DFT results

Formula  Space group  System  Theory  Remark  E_surf [J/m²]
orthorhombic Zr6Hf3N(041) surface  Cmc21, No. 36  -  r2SCAN  -  1.97
Mg6AuIn3  P21/m  (113) surface  r2SCAN  -  0.57
Sr4In2N  I41/amd  (103) surface  r2SCAN  -  0.64
pyrochlore iridate Ir2Y2O7(111) surface  -  -  r2SCAN  -  1.45
rhombohedral Al4InCuS8(0001) surface  R3m, No. 160  -  r2SCAN  may be polar  0.62
trigonal ordered Ba1.5Ca0.5SnO3(01-12) surface  P-3m1, No. 164  -  r2SCAN  -  0.76
Mn4Al11  P-1  (110) surface  r2SCAN  -  1.47
monoclinic Bi5GaCd2(31-2) surface  Cm, No. 8  -  r²SCAN+rVV10  -  0.47